First-principles data

Compound; Symmetry; System; Functional; Remark; Result
spinel In2CdO4; -; uniaxial [001] strain of +0.5%; r2SCAN+D4; -; theoretical direct band gap 1.657 eV
MgAg2Al2; C2/m; +1.2% biaxial strain in the (001) plane; PET-MAD-S 1.6 (machine-learned potential); -; "strain energy 2.288 meV/atom; ⟨σ_∥⟩ (tension positive) 1.735 GPa"
MgB2O4; #66; -; SevenNet-l3i5 (machine-learned potential); -; formation energy from the elements -2.3 eV/atom
Rh4MnTa3; #139; -; HSE06; -; theoretical bandgap energy 0.0 eV
CrZnF6; #148; -; B1WC; -; total magnetic moment per atom 0.2 μB/atom
Zn3Al; Imm2; -; PET-OMat-S (machine-learned potential); without LO-TO splitting; highest optical phonon frequency at Γ 278 cm-1
PdFe; #141; +1% (001) biaxial strain; HSE06; without LO-TO splitting; highest optical phonon frequency at Γ 245 cm-1
ScGaAl2N4; Cmmm; +1.2% uniaxial strain along [100]; HSE06+BSE; -; real part of the complex refractive index at 589 nm with excitonic effects 2.564
Ga4InP3As2; #44; -; r2SCAN; -; average electron effective mass 0.09 m_0
rock salt ZnO; #225; strained +1.8% in shear between [110] and [001]; rigid-ion Morse (force field); -; "strain energy 1.131 meV/atom; shear stress τ 2.224 GPa"
MnSr2O3; #71; uniaxial [010] strain of -0.5%; r2SCAN; without LO-TO splitting; highest optical phonon frequency at Γ 551 cm-1
ordered Zn0.5Cd0.5Te; #156; -; rVV10; -; cell volume per atom 36 Å³/atom
Sn2CdPbSe4; #12; +3% (010) biaxial strain; r2SCAN; without LO-TO splitting; highest optical phonon frequency at Γ 152 cm-1
Ga5AlAs4Bi2; #156; -; revTPSS; -; theoretical bandgap energy 0.0 eV
AuNi3Fe2; #123; fixed Fe2Ni3Cu cell; HSE06; -; "N(E) within ~0.2 eV of E_F 0.360 states/eV per atom; degree of spin polarisation around E_F -42.98 %; maximum spin magnetic moment on a single atom 3.353 Bohr magnetons"
NiLiBr4; #82; -; AM05; -; maximum spin magnetic moment on a single atom 1.506 Bohr magnetons
TaNbMn; Ima2; -; PBEsol; -; bulk modulus B_0 214 GPa
Pt2LaGe2; #139; -; PBEsol; -; ρλ product along [001] 10.43 10⁻¹⁶ Ω m²
Si3Ge2Sn; #156; -; HSE06; -; theoretical bandgap energy 0.4 eV
Sc3MnPb2; P-3m1; -; HSE06; -; cell volume per atom 23 Å³/atom
Al2MgSe2S2; #3; -; DD-RSH-CAM; -; theoretical bandgap energy 4.2 eV
BaRh2GaAs; I4mm; -; SevenNet-0 (machine-learned potential); -; bulk modulus B_0 53 GPa
CuF3; #182; -; BLYP+D3(BJ); without LO-TO splitting; highest optical phonon frequency at Γ 479 cm-1
VAl; P21/m; -; r2SCAN; -; bulk modulus B_0 153 GPa